Relaxed structures from a DFT study of these cases:
- C on Si's site with added H near the interface of HfO2 on Si(001)
- C on Si's site near the interface of HfO2 on Si(001)

They can include metastable forms and reference structures, such as a clean host or a free molecule. Learned potentials proposed many of the starting structures, and made any amorphous part.

A periodic cell (CH5Hf39O90Si103, charge -1), relaxed in r2SCAN:
238
Lattice="10.8885 0 0 0 10.8885 0 -0.3885 -0.5417 31.6355" pbc="T T T"
O 6.568 9.637 0.018
O 1.404 9.399 0.146
O 1.237 4.189 0.284
Si 7.689 8.425 0.401
Si 0.203 10.496 0.393
Si 5.476 10.797 0.509
Si 2.432 3.091 0.558
Si 0.011 5.22 0.647
Si 5.882 4.989 0.72
Si 2.461 8.268 0.689
Si 7.509 3.206 0.761
Si 1.261 1.339 1.688
Si 9.387 9.501 1.717
Si 6.627 1.393 1.933
Si 4.027 4.123 1.928
Si 6.736 6.824 1.894
Si 3.991 9.555 1.887
Si 9.353 4.065 1.951
Si 1.19 6.788 1.955
Si 8.093 0.012 3.156
Si 2.595 0.051 3.187
Si 10.771 2.637 3.166
Si 5.33 8.162 3.235
Si 10.689 8.181 3.219
Si 5.27 2.71 3.329
Si 2.637 5.476 3.264
Si 8.093 5.513 3.309
Si 1.244 4.054 4.539
Si 6.715 9.55 4.545
Si 1.208 9.559 4.542
Si 9.417 1.342 4.582
Si 3.914 1.354 4.648
Si 6.68 4.119 4.614
Si 3.958 6.841 4.629
Si 9.428 6.841 4.671
Si 5.334 -0.007 5.937
Si 8.059 2.731 5.939
Si 10.807 5.433 5.94
Si 2.568 8.202 5.938
Si 10.756 0 5.957
Si 2.567 2.734 5.976
Si 5.316 5.473 5.984
Si 8.034 8.21 5.964
Si 1.207 1.37 7.325
Si 6.682 1.371 7.307
Si 3.948 4.096 7.329
Si 9.433 4.091 7.301
Si 1.246 6.808 7.324
Si 6.676 6.861 7.325
Si 3.949 9.539 7.298
Si 9.393 9.545 7.339
Si 8.068 5.481 8.62
Si 2.588 0.011 8.651
Si 8.028 0.018 8.698
Si 5.314 2.725 8.677
Si 10.767 2.737 8.703
Si 2.602 5.454 8.704
Si 5.294 8.203 8.693
Si 10.754 8.168 8.678
Si 3.921 1.361 10.034
Si 6.711 4.136 9.965
Si 9.399 6.804 10.044
Si 1.24 9.537 10.02
Si 9.391 1.384 10.055
Si 1.266 4.069 10.085
Si 3.964 6.819 10.059
Si 6.625 9.586 10.076
Si -0.097 0.032 11.382
Si 8.034 2.802 11.361
Si -0.109 5.439 11.403
Si 5.354 5.437 11.37
Si 2.599 8.193 11.393
Si 7.972 8.153 11.362
Si 5.261 0.084 11.468
Si 2.645 2.712 11.48
Si 9.329 9.569 12.613
Si 6.5 1.691 12.736
Si 1.302 6.763 12.732
Si 1.246 1.348 12.845
Si 4.18 3.986 12.802
Si 9.414 4.095 12.778
Si 6.659 6.777 12.79
Si 3.903 9.544 12.818
Si 7.922 0.169 13.826
C 5.431 2.921 13.848
Si 10.641 8.097 13.923
Si 2.747 5.367 14.101
Si 5.233 8.106 14.134
Si -0.115 2.749 14.184
Si 7.981 5.352 14.157
Si 2.525 -0.059 14.259
H 4.783 2.24 14.427
Si 6.649 9.655 15.145
Si 9.239 1.35 15.339
Si 6.436 3.893 15.26
Si 9.439 6.729 15.39
Si 1.059 9.371 15.362
Si 1.365 4.077 15.513
Si 3.931 6.747 15.646
Si 3.292 0.709 16.354
Si 8.107 8.357 16.375
Si 10.329 10.587 16.539
Si 1.965 7.631 16.635
Si 7.522 2.309 16.651
Si 0.347 5.853 16.684
Si 5.457 -0.06 16.793
Si 2.892 2.919 16.964
Si 5.167 5.14 16.983
O 9.165 9.477 17.177
O 6.51 1.142 17.273
O 6.998 7.613 17.258
O 4.091 3.971 17.513
H 8.07 3.074 17.806
O 10.582 0.389 18.016
H 2.123 8.089 18.035
O 5.191 9.763 18.045
O -0.016 5.388 18.191
O 5.829 5.654 18.406
O 2.33 2.634 18.502
Hf 5.985 7.945 18.95
Hf 9.212 10.193 19.288
Hf 1.013 1.359 19.405
O 7.71 8.924 19.383
O 3.907 7.84 19.538
Hf 3.663 9.967 19.634
O 1.636 10.249 19.567
O 10.554 2.778 19.75
O 8.046 0.855 19.829
O 8.583 6.113 19.828
O 4.27 1.039 19.88
Hf 10.108 4.81 19.92
O 5.92 2.972 20.012
Hf 3.868 3.17 20.137
O 10.091 8.708 20.304
Hf 6.806 4.919 20.368
O 2.437 4.583 20.508
O 8.477 3.734 20.581
O 5.445 9.727 20.633
Hf 6.202 0.903 20.718
O 6.496 7.077 20.689
O 10.464 0.347 20.759
O 4.788 5.042 20.975
O 2.036 1.935 21.069
Hf 3.319 6.597 21.1
Hf 8.345 7.806 21.138
Hf 9.198 1.977 21.321
O 0.287 5.239 21.53
Hf 0.847 9.554 21.452
O 1.496 7.613 21.562
O 2.945 10.05 21.607
O 7.606 9.861 21.864
O 7.303 1.918 22.127
O 3.986 2.884 22.201
Hf 1.636 3.788 22.274
O 4.412 7.637 22.302
O 6.87 4.94 22.436
O 9.105 6.335 22.414
O -0.261 2.793 22.537
O 5.226 0.501 22.616
Hf 3.177 0.866 22.693
Hf 5.661 9.106 22.702
O 3.028 5.417 22.922
O 10.166 8.714 22.862
Hf 0.13 6.74 22.974
Hf 5.001 4.503 23.166
O 7.365 7.938 23.225
O 1.048 -0.282 23.254
O 9.18 0.74 23.392
O 2.007 2.229 23.671
Hf 8.591 9.72 23.684
Hf 6.778 1.478 24.033
O 0.841 5.015 24.037
Hf 7.788 5.988 23.983
Hf 0.176 1.452 24.062
O 6.013 3.242 24.326
O 1.621 7.696 24.33
O 6.618 10.345 24.414
O 3.285 -0.265 24.459
O 5.681 5.966 24.491
O 4.931 8.56 24.732
O 9.909 6.632 24.825
Hf 2.606 5.952 24.919
O 3.639 4.19 25.081
O 8.513 4.401 25.18
Hf 1.632 9.562 25.2
O 0.205 2.833 25.519
O 5.108 1.351 25.561
O 7.964 1.496 25.742
Hf 10.476 4.778 25.739
O 8.815 9.591 25.684
O 0.706 0.38 25.779
O 7.612 7.008 25.833
Hf 4.795 10.271 25.828
Hf 5.635 7.237 26.074
Hf 4.325 2.959 26.421
O 1.378 5.601 26.513
O 3.627 6.785 26.487
Hf 9.378 7.753 26.539
O 0.317 8.695 26.696
O 3.051 9.439 26.722
Hf 7.749 3.278 26.808
O 5.888 4.173 26.871
O 6.203 9.191 27.025
Hf 7.977 -0.131 27.271
Hf 0.437 1.806 27.337
O 2.451 2.67 27.347
O 9.728 3.358 27.335
O 9.869 5.972 27.492
O 9.794 0.463 27.849
O 4.456 0.329 27.908
O 7.086 1.711 28
Hf 2.25 6.602 28.076
O 6.046 6.743 28.121
O 8.869 8.866 28.201
O 1.404 0.189 28.527
O 7.786 4.337 28.713
O 3.615 5.274 28.702
Hf -0.109 9.692 28.668
Hf 3.078 9.884 28.675
O 4.689 2.947 28.751
Hf 5.805 4.882 28.857
O 1.624 8.41 28.943
Hf 10.02 4.597 29.004
O 6.938 -0.433 29.144
O 0.469 2.94 29.089
Hf 2.443 3.593 29.163
O 1.138 5.327 29.169
Hf 6.391 8.494 29.165
Hf 5.605 1.158 29.253
O 4.432 8.595 29.352
O 7.511 7.402 30.505
O 10.218 10.214 30.512
O 2.759 2.418 30.741
O 4.611 0.155 30.784
O 5.397 4.857 30.792
H 7.335 2.293 30.93
O 9.769 5.1 30.913
H 2.719 7.038 31.172

A periodic cell (CH5Hf39O90Si103, charge -2, net moment 1 μB), relaxed in r2SCAN:
238
Lattice="10.8885 0 0 0 10.8885 0 -0.3885 -0.5417 31.6355" pbc="T T T"
O 1.3 9.297 0.161
O 1.177 4.112 0.273
Si 7.616 8.352 0.385
Si 0.149 10.447 0.406
Si 5.339 10.686 0.43
Si 2.397 3.044 0.545
Si 5.811 4.942 0.731
Si 10.858 5.156 0.661
Si 2.37 8.181 0.707
Si 7.42 3.142 0.755
Si 1.225 1.278 1.685
Si 9.307 9.444 1.698
Si 6.509 1.298 1.861
Si 9.288 3.993 1.932
Si 3.96 4.067 1.942
Si 6.677 6.762 1.903
Si 3.909 9.47 1.887
Si 1.122 6.707 1.993
Si 7.991 10.827 3.123
Si 2.53 -0.022 3.191
Si 10.707 2.562 3.152
Si 5.259 8.085 3.237
Si 10.602 8.113 3.216
Si 5.19 2.613 3.308
Si 2.569 5.396 3.291
Si 8.031 5.435 3.306
Si 1.136 9.483 4.54
Si 6.643 9.471 4.546
Si 9.335 1.262 4.554
Si 1.17 3.969 4.551
Si 6.61 4.022 4.593
Si 3.896 6.759 4.642
Si 3.844 1.267 4.662
Si 9.36 6.764 4.679
Si 5.263 -0.097 5.943
Si 10.669 -0.079 5.94
Si 7.99 2.642 5.922
Si 10.736 5.353 5.945
Si 2.5 8.117 5.932
Si 2.49 2.644 5.984
Si 5.248 5.372 5.972
Si 7.961 8.123 5.967
Si 1.115 1.283 7.327
Si 6.619 1.282 7.3
Si 3.878 4.006 7.334
Si 9.352 4.005 7.295
Si 1.186 6.725 7.324
Si 6.614 6.746 7.321
Si 3.889 9.43 7.306
Si 9.327 9.462 7.338
Si 2.511 -0.09 8.618
Si 8 5.381 8.635
Si 7.96 -0.067 8.689
Si 5.253 2.633 8.666
Si 10.664 2.655 8.702
Si 2.535 5.368 8.704
Si 5.23 8.059 8.691
Si 10.687 8.076 8.67
Si 3.849 1.251 9.99
Si 6.641 4.032 9.99
Si 9.345 6.708 10.048
Si 1.18 9.443 10.008
Si 6.588 9.441 10.041
Si 9.28 1.319 10.073
Si 1.164 4.004 10.071
Si 3.919 6.675 10.098
Si 10.71 -0.052 11.333
Si 5.185 -0.09 11.366
Si 2.538 2.608 11.391
Si 7.909 2.699 11.436
Si 5.282 5.264 11.446
Si 10.698 5.361 11.444
Si 7.929 8.034 11.376
Si 2.536 8.079 11.376
Si 9.306 9.482 12.6
Si 6.335 1.448 12.71
Si 1.161 1.277 12.771
Si 4.036 3.742 12.819
Si 9.32 4.025 12.841
Si 6.62 6.649 12.817
Si 1.264 6.689 12.764
Si 3.856 9.431 12.779
Si 7.883 0.066 13.773
C 5.104 2.454 13.847
Si -0.158 8.176 13.947
Si 2.729 5.266 14.087
Si 5.218 8.032 14.12
Si 2.574 -0.007 14.158
Si -0.13 2.685 14.172
Si 7.992 5.353 14.276
H 5.774 3.103 14.437
Si 6.672 9.553 15.139
Si 9.19 1.296 15.256
Si 4.122 1.461 15.269
Si 9.492 6.789 15.375
Si 1.176 9.443 15.42
Si 1.322 4.064 15.536
Si 3.975 6.628 15.613
Si 7.276 4.455 16.343
Si 8.12 8.334 16.424
Si 10.331 10.603 16.498
Si 5.533 0.036 16.64
Si 2.036 7.59 16.588
Si 0.353 5.885 16.667
Si 3.031 2.982 16.813
Si 7.733 2.25 16.854
Si 5.248 5.228 17.182
O 9.192 9.49 17.186
O 6.616 1.08 17.331
O 6.976 7.706 17.368
O 4.115 4.006 17.636
O 4.87 10.006 17.866
O 10.608 0.448 17.965
H 2.234 7.99 18.001
H 8.572 2.365 18.063
O 2.446 2.222 18.163
O 0.039 5.502 18.217
O 5.612 5.893 18.666
Hf 5.972 8.043 19.063
Hf 9.249 10.261 19.254
Hf 1.017 1.435 19.367
O 7.737 9.021 19.426
O 1.677 10.333 19.505
O 3.891 7.972 19.594
Hf 3.68 10.066 19.629
O 10.609 2.886 19.741
O 8.099 0.899 19.903
Hf 10.122 4.905 19.902
O 8.587 6.215 19.866
O 4.344 1.121 19.965
O 5.998 3.074 20.02
Hf 3.971 3.222 20.134
O 10.14 8.79 20.269
O 2.507 4.609 20.442
Hf 6.841 5.018 20.436
O 8.515 3.813 20.606
O 5.494 9.779 20.574
O 10.514 0.427 20.738
Hf 6.26 0.933 20.764
O 6.532 7.204 20.796
O 2.093 2.027 21.002
O 4.83 5.105 21.079
Hf 3.34 6.657 21.107
Hf 8.419 7.904 21.169
Hf 9.226 2.057 21.329
Hf 0.87 9.626 21.438
O 0.347 5.304 21.503
O 1.521 7.681 21.567
O 2.944 10.129 21.598
O 7.603 9.931 21.908
O 7.335 1.985 22.171
O 4.054 2.92 22.202
Hf 1.672 3.833 22.223
O 4.403 7.709 22.324
O 9.145 6.374 22.423
O -0.215 2.851 22.533
O 6.917 4.965 22.491
O 5.267 0.505 22.635
Hf 3.227 0.915 22.685
Hf 5.711 9.129 22.729
O 10.16 8.757 22.808
O 3.027 5.463 22.913
Hf 0.167 6.789 22.974
Hf 5.018 4.555 23.197
O 1.056 -0.24 23.257
O 7.427 7.995 23.271
O 9.225 0.799 23.403
O 2.047 2.283 23.634
Hf 8.624 9.785 23.716
O 0.862 5.07 24.043
Hf 7.843 6.036 24.01
Hf 0.221 1.508 24.059
Hf 6.806 1.52 24.075
O 1.641 7.757 24.332
O 5.987 3.268 24.385
O 6.672 10.393 24.442
O 3.32 -0.217 24.457
O 5.731 6.017 24.505
O 4.983 8.611 24.741
O 9.947 6.685 24.836
Hf 2.619 6.017 24.928
O 3.667 4.265 25.077
O 8.554 4.442 25.216
Hf 1.673 9.614 25.233
O 0.263 2.886 25.523
O 5.14 1.368 25.597
O 8.858 9.633 25.707
O 0.744 0.435 25.779
O 8 1.536 25.769
Hf 10.527 4.829 25.756
O 7.661 7.053 25.854
Hf 4.8 10.301 25.868
Hf 5.684 7.278 26.09
Hf 4.391 3.023 26.395
O 1.424 5.681 26.539
O 3.669 6.851 26.476
Hf 9.426 7.79 26.564
O 0.355 8.746 26.707
Hf 7.813 3.301 26.849
O 3.066 9.52 26.76
O 5.953 4.197 26.899
O 6.231 9.211 27.05
Hf 8.016 -0.126 27.315
Hf 0.491 1.845 27.343
O 2.522 2.709 27.338
O 9.793 3.4 27.351
O 9.91 6.013 27.512
O 4.515 0.331 27.939
O 9.832 0.514 27.857
O 7.116 1.709 28.033
Hf 2.362 6.681 28.114
O 6.121 6.737 28.111
O 8.915 8.916 28.214
O 1.448 0.237 28.54
O 7.842 4.335 28.743
O 3.696 5.29 28.667
Hf -0.058 9.737 28.683
O 4.746 2.954 28.77
Hf 3.133 9.946 28.786
Hf 5.872 4.894 28.891
Hf 10.114 4.639 29.02
O 1.646 8.475 28.979
O 0.547 2.986 29.085
O 6.943 -0.447 29.194
Hf 2.523 3.623 29.16
O 1.224 5.377 29.178
O 4.36 8.425 29.214
Hf 6.347 8.48 29.185
Hf 5.65 1.17 29.288
O 7.464 7.336 30.485
O 10.227 10.231 30.516
O 4.426 -0.052 30.637
O 2.775 2.423 30.741
O 5.359 4.838 30.804
H 7.224 2.257 30.902
O 9.785 5.103 30.916
H 2.632 6.961 31.183
O 6.064 8.991 31.565

A periodic cell (CH5Hf39O90Si103, charge -1), relaxed in r2SCAN:
238
Lattice="10.8885 0 0 0 10.8885 0 -0.3885 -0.5417 31.6355" pbc="T T T"
O 1.382 9.388 0.152
O 1.223 4.181 0.281
Si 7.67 8.414 0.394
Si 0.189 10.495 0.395
Si 5.416 10.759 0.463
Si 2.426 3.093 0.555
Si 0.001 5.214 0.65
Si 7.485 3.204 0.745
Si 5.863 4.994 0.719
Si 2.435 8.254 0.694
Si 1.254 1.336 1.684
Si 9.364 9.501 1.708
Si 6.584 1.376 1.88
Si 4.01 4.13 1.929
Si 9.335 4.056 1.941
Si 6.723 6.82 1.897
Si 3.966 9.538 1.89
Si 1.17 6.779 1.964
Si 8.06 0.012 3.132
Si 2.581 0.047 3.186
Si 10.757 2.632 3.161
Si 5.316 8.155 3.238
Si 10.668 8.181 3.215
Si 5.259 2.703 3.306
Si 2.62 5.474 3.272
Si 8.081 5.505 3.306
Si 1.228 4.048 4.539
Si 6.701 9.548 4.54
Si 1.191 9.556 4.54
Si 9.393 1.336 4.567
Si 3.908 1.355 4.635
Si 6.667 4.107 4.606
Si 3.944 6.837 4.634
Si 9.414 6.836 4.666
Si 5.326 0 5.927
Si 8.048 2.726 5.937
Si 10.793 5.432 5.938
Si 2.555 8.2 5.94
Si 10.736 -0.003 5.951
Si 2.563 2.732 5.968
Si 5.304 5.464 5.982
Si 8.023 8.204 5.96
Si 1.204 1.368 7.311
Si 6.674 1.366 7.309
Si 3.936 4.092 7.334
Si 9.421 4.089 7.3
Si 1.232 6.805 7.324
Si 6.668 6.852 7.323
Si 3.942 9.55 7.285
Si 9.381 9.535 7.338
Si 2.576 0.006 8.646
Si 8.052 5.47 8.631
Si 8.025 0.013 8.7
Si -0.107 2.745 8.687
Si 5.308 2.72 8.68
Si 2.591 5.459 8.707
Si 5.297 8.223 8.672
Si 10.74 8.16 8.685
Si 3.912 1.35 10.031
Si 9.421 1.379 10.024
Si 6.696 4.123 9.985
Si 3.954 6.859 10.025
Si 1.232 9.53 10.022
Si 1.258 4.077 10.1
Si 9.386 6.793 10.055
Si 6.628 9.577 10.089
Si 8.061 2.759 11.337
Si 5.314 5.479 11.336
Si -0.099 0.025 11.38
Si -0.134 5.431 11.431
Si 7.966 8.134 11.389
Si 2.589 8.189 11.399
Si 5.241 0.064 11.474
Si 2.635 2.697 11.479
Si 9.335 9.564 12.624
Si 6.514 1.649 12.712
Si 1.295 6.762 12.75
Si 1.243 1.335 12.846
Si 4.154 4.009 12.765
Si 9.381 4.085 12.809
Si 6.654 6.747 12.816
Si 3.886 9.532 12.836
H 6.444 3.936 12.955
C 5.777 3.264 13.524
Si 7.912 0.141 13.843
Si 10.69 8.149 13.961
Si 2.73 5.344 14.12
Si 5.228 8.087 14.14
Si -0.118 2.738 14.182
Si 2.585 0.01 14.287
Si 7.985 5.348 14.26
Si 6.668 9.604 15.161
Si 9.239 1.338 15.334
Si 6.359 3.795 15.318
Si 9.484 6.744 15.409
Si 1.121 9.42 15.422
Si 1.355 4.053 15.537
Si 4.019 1.308 15.621
Si 3.934 6.72 15.654
Si 8.128 8.336 16.396
Si 10.326 10.59 16.556
Si 7.518 2.244 16.675
Si 0.365 5.846 16.708
Si 1.984 7.62 16.653
Si 5.498 -0.058 16.777
Si 2.924 2.868 16.922
Si 5.113 5.091 17.026
O 9.175 9.475 17.197
O 6.997 7.627 17.287
O 6.644 1.01 17.383
O 3.999 3.981 17.643
H 8.061 3.072 17.792
O 10.577 0.405 18.031
O 5.032 9.796 18.007
H 2.153 8.05 18.06
O -0.001 5.4 18.223
O 2.354 2.358 18.392
O 5.822 5.638 18.415
Hf 5.964 7.961 18.957
Hf 9.195 10.207 19.295
O 7.679 8.96 19.39
Hf 0.972 1.357 19.46
O 3.901 7.833 19.559
O 1.652 10.256 19.551
Hf 3.662 9.951 19.698
O 10.551 2.805 19.78
O 8.577 6.126 19.829
O 8.064 0.878 19.875
O 4.282 1.021 19.928
Hf 10.107 4.829 19.943
O 5.926 2.963 20.016
Hf 3.877 3.142 20.116
O 10.075 8.719 20.302
Hf 6.798 4.92 20.364
O 2.433 4.533 20.482
O 8.474 3.75 20.61
O 5.455 9.708 20.644
Hf 6.213 0.895 20.745
O 6.488 7.077 20.677
O 10.457 0.346 20.788
O 4.781 5.035 20.975
O 2.042 1.928 21.083
Hf 3.32 6.585 21.11
Hf 8.338 7.807 21.137
Hf 9.187 1.993 21.356
O 0.31 5.245 21.542
Hf 0.834 9.552 21.47
O 1.495 7.617 21.563
O 2.93 10.039 21.642
O 7.601 9.877 21.877
O 7.292 1.932 22.157
O 3.999 2.877 22.2
Hf 1.647 3.78 22.275
O 4.411 7.632 22.308
O 6.865 4.944 22.441
O 9.112 6.335 22.409
O 5.229 0.482 22.635
O -0.25 2.798 22.556
Hf 3.185 0.867 22.711
Hf 5.665 9.102 22.728
O 3.025 5.41 22.918
O 10.169 8.715 22.857
Hf 0.137 6.742 22.983
Hf 5.001 4.498 23.169
O 7.372 7.936 23.217
O 1.042 -0.282 23.271
O 9.183 0.75 23.403
O 2.019 2.229 23.683
Hf 8.597 9.727 23.69
O 0.85 5.02 24.049
Hf 7.797 5.984 23.985
Hf 0.185 1.454 24.078
Hf 6.778 1.473 24.062
O 5.99 3.236 24.35
O 1.628 7.705 24.334
O 6.638 10.339 24.426
O 3.29 -0.263 24.476
O 5.693 5.965 24.496
O 4.937 8.565 24.743
O 9.918 6.636 24.828
Hf 2.61 5.963 24.926
O 3.643 4.203 25.082
O 8.524 4.402 25.191
Hf 1.645 9.565 25.23
O 0.222 2.839 25.532
O 5.119 1.338 25.579
Hf 10.492 4.786 25.75
O 8.838 9.599 25.689
O 0.719 0.384 25.795
O 7.975 1.5 25.757
O 7.627 7.022 25.821
Hf 4.787 10.266 25.86
Hf 5.651 7.235 26.077
Hf 4.349 2.971 26.41
O 1.39 5.625 26.525
O 3.64 6.799 26.484
Hf 9.389 7.758 26.547
O 0.332 8.691 26.714
Hf 7.772 3.279 26.827
O 3.052 9.46 26.761
O 5.91 4.174 26.878
O 6.218 9.19 27.034
Hf 7.992 -0.136 27.286
O 2.479 2.678 27.348
O 9.748 3.366 27.347
Hf 0.458 1.812 27.351
O 9.875 5.978 27.498
O 4.477 0.325 27.923
O 9.806 0.474 27.856
O 7.092 1.704 28.012
Hf 2.285 6.632 28.088
O 6.087 6.731 28.11
O 8.88 8.876 28.204
O 1.42 0.2 28.544
O 7.804 4.329 28.727
O 3.641 5.281 28.691
Hf -0.088 9.701 28.675
Hf 3.107 9.904 28.748
O 4.711 2.948 28.762
Hf 5.827 4.882 28.866
Hf 10.051 4.61 29.011
O 1.637 8.432 28.971
O 0.497 2.956 29.094
O 6.937 -0.441 29.165
Hf 2.471 3.607 29.161
O 1.164 5.347 29.171
Hf 6.389 8.482 29.166
Hf 5.619 1.159 29.265
O 4.418 8.512 29.3
O 7.509 7.388 30.502
O 10.216 10.222 30.512
O 4.505 0.05 30.704
O 2.773 2.432 30.746
O 5.387 4.873 30.794
H 7.312 2.311 30.907
O 9.774 5.112 30.914
H 2.698 7.027 31.177
O 6.139 9.066 31.619

A periodic cell (CH5Hf39O90Si103, charge -1), relaxed in r2SCAN:
238
Lattice="10.8885 0 0 0 10.8885 0 -0.3885 -0.5417 31.6355" pbc="T T T"
O 1.328 9.334 0.162
O 1.192 4.143 0.284
Si 7.637 8.383 0.391
Si 0.163 10.469 0.4
Si 5.367 10.719 0.437
Si 2.407 3.069 0.552
Si 5.83 4.967 0.726
Si 10.866 5.183 0.654
Si 2.392 8.211 0.703
Si 7.441 3.169 0.755
Si 1.233 1.306 1.686
Si 9.327 9.473 1.707
Si 6.531 1.333 1.873
Si 9.302 4.022 1.936
Si 3.977 4.098 1.943
Si 6.692 6.79 1.902
Si 3.929 9.501 1.886
Si 1.134 6.739 1.984
Si 8.011 -0.027 3.134
Si 2.547 0.008 3.192
Si 10.723 2.596 3.159
Si 5.278 8.119 3.24
Si 10.624 8.145 3.224
Si 5.212 2.653 3.318
Si 2.582 5.432 3.29
Si 8.046 5.466 3.31
Si 1.155 9.518 4.547
Si 9.353 1.299 4.564
Si 1.187 4.004 4.555
Si 6.63 4.062 4.606
Si 3.908 6.798 4.641
Si 6.659 9.505 4.552
Si 3.861 1.304 4.662
Si 9.374 6.796 4.681
Si 8.01 2.683 5.942
Si 2.518 8.159 5.949
Si 5.282 -0.059 5.954
Si 10.694 -0.041 5.953
Si 2.507 2.682 5.994
Si 5.263 5.414 5.983
Si 10.752 5.387 5.957
Si 7.975 8.158 5.977
Si 1.137 1.324 7.345
Si 6.632 1.324 7.314
Si 3.897 4.044 7.342
Si 9.376 4.042 7.32
Si 1.201 6.762 7.334
Si 6.619 6.793 7.335
Si 3.904 9.479 7.324
Si 9.342 9.5 7.343
Si 8.002 5.418 8.649
Si 2.539 -0.034 8.658
Si 7.978 -0.029 8.705
Si 5.268 2.674 8.692
Si 10.7 2.695 8.741
Si 2.553 5.405 8.72
Si 5.243 8.117 8.722
Si 10.704 8.12 8.683
Si 3.874 1.312 10.045
Si 6.649 4.071 10.016
Si 9.347 6.753 10.045
Si 1.197 9.486 10.021
Si 9.302 1.346 10.094
Si 1.221 4.031 10.111
Si 3.924 6.723 10.114
Si 6.595 9.51 10.074
Si 5.219 -0.007 11.443
Si 10.741 -0.011 11.368
Si 10.712 5.401 11.421
Si 2.539 8.126 11.402
Si 7.942 8.093 11.386
Si 2.63 2.694 11.496
Si 7.922 2.729 11.455
Si 5.301 5.326 11.47
Si 9.315 9.525 12.622
Si 1.198 1.327 12.794
Si 6.372 1.543 12.829
Si 9.355 4.057 12.807
Si 1.221 6.74 12.76
Si 6.635 6.717 12.817
Si 3.868 9.474 12.802
Si 4.143 3.872 12.974
Si 7.911 0.102 13.825
C 5.236 2.581 14.034
Si 10.674 8.159 13.984
Si 2.684 5.361 14.106
Si 5.205 8.057 14.145
Si 2.582 0.019 14.189
Si -0.13 2.717 14.171
Si 7.953 5.316 14.212
H 5.204 4.949 14.49
Si 6.675 9.569 15.149
Si 6.227 3.898 15.242
Si 9.217 1.335 15.307
Si 4.16 1.493 15.312
Si 9.446 6.727 15.418
Si 1.147 9.45 15.438
Si 1.306 4.088 15.526
Si 3.931 6.675 15.644
Si 8.112 8.329 16.424
Si 10.318 -0.281 16.53
Si 7.514 2.341 16.6
Si 2.002 7.63 16.644
Si 5.548 0.034 16.674
Si 0.352 5.884 16.703
Si 2.958 2.953 16.819
Si 5.157 5.12 17.115
O 9.182 9.477 17.185
O 6.647 1.092 17.336
O 6.967 7.667 17.337
H 8.102 3.135 17.726
O 3.986 3.992 17.689
O 4.902 9.98 17.884
O 10.576 0.426 18.003
O 2.356 2.135 18.109
H 2.136 8.043 18.062
O 0.016 5.455 18.231
O 5.784 5.7 18.535
Hf 5.976 8 19.031
Hf 9.229 10.235 19.274
Hf 1.004 1.392 19.393
O 7.715 8.991 19.404
O 1.669 10.288 19.521
O 3.913 7.897 19.554
Hf 3.68 10.023 19.64
O 10.6 2.85 19.748
O 8.598 6.166 19.843
O 8.098 0.907 19.859
O 4.328 1.083 19.937
Hf 10.135 4.866 19.94
O 5.989 3.012 20.032
Hf 3.96 3.192 20.155
O 10.118 8.752 20.283
Hf 6.842 4.962 20.403
O 2.489 4.572 20.452
O 8.517 3.781 20.616
O 5.488 9.736 20.571
Hf 6.259 0.912 20.739
O 6.526 7.13 20.73
O 10.497 0.385 20.755
O 2.097 1.995 21.01
O 4.823 5.07 21.029
Hf 3.339 6.626 21.107
Hf 8.399 7.852 21.15
Hf 9.225 2.02 21.338
Hf 0.866 9.591 21.445
O 0.357 5.282 21.529
O 1.525 7.654 21.562
O 2.953 10.088 21.602
O 7.611 9.911 21.879
O 7.332 1.947 22.156
O 4.046 2.9 22.213
Hf 1.678 3.809 22.246
O 4.425 7.679 22.301
O 9.148 6.354 22.411
O -0.213 2.826 22.534
O 6.909 4.958 22.47
O 5.261 0.485 22.617
Hf 3.22 0.884 22.691
Hf 5.701 9.125 22.722
O 10.177 8.738 22.828
O 3.043 5.442 22.912
Hf 0.171 6.771 22.982
Hf 5.03 4.534 23.19
O 7.415 7.97 23.231
O 1.069 -0.256 23.252
O 9.224 0.775 23.393
O 2.047 2.255 23.645
Hf 8.623 9.76 23.697
O 0.873 5.046 24.047
Hf 7.838 6.016 23.997
Hf 0.218 1.483 24.063
Hf 6.805 1.5 24.063
O 1.649 7.732 24.332
O 6.016 3.258 24.366
O 6.668 10.368 24.425
O 3.321 -0.244 24.455
O 5.727 5.997 24.5
O 4.977 8.591 24.734
O 9.947 6.663 24.829
Hf 2.629 5.989 24.928
O 3.672 4.234 25.078
O 8.553 4.427 25.201
Hf 1.674 9.591 25.231
O 0.258 2.864 25.522
O 5.134 1.357 25.573
O 8.862 9.619 25.691
O 0.747 0.411 25.78
O 7.999 1.519 25.755
Hf 10.523 4.809 25.751
O 7.658 7.046 25.831
Hf 4.807 10.287 25.858
Hf 5.681 7.262 26.083
Hf 4.378 2.995 26.405
O 1.421 5.655 26.533
O 3.668 6.83 26.479
Hf 9.422 7.777 26.553
O 0.357 8.722 26.71
Hf 7.802 3.292 26.831
O 3.073 9.497 26.757
O 5.94 4.184 26.89
O 6.237 9.204 27.036
Hf 8.018 -0.131 27.297
Hf 0.486 1.83 27.344
O 2.511 2.696 27.343
O 9.781 3.384 27.344
O 9.905 5.997 27.502
O 4.51 0.333 27.924
O 9.832 0.495 27.851
O 7.113 1.705 28.014
Hf 2.336 6.66 28.102
O 6.121 6.734 28.107
O 8.909 8.899 28.205
O 1.446 0.222 28.54
O 7.833 4.33 28.731
O 3.68 5.287 28.677
Hf -0.059 9.722 28.679
O 4.739 2.951 28.768
Hf 3.136 9.931 28.768
Hf 5.861 4.888 28.878
Hf 10.091 4.626 29.011
O 1.656 8.459 28.976
O 0.532 2.974 29.085
O 6.951 -0.443 29.179
Hf 2.506 3.618 29.16
O 1.205 5.365 29.175
O 4.4 8.464 29.247
Hf 6.379 8.481 29.171
Hf 5.648 1.166 29.272
O 7.489 7.362 30.497
O 10.224 10.23 30.512
O 4.457 -0.01 30.656
O 2.775 2.435 30.749
O 5.375 4.853 30.799
H 7.255 2.276 30.91
O 9.78 5.107 30.911
H 2.655 6.985 31.185
O 6.097 9.028 31.591
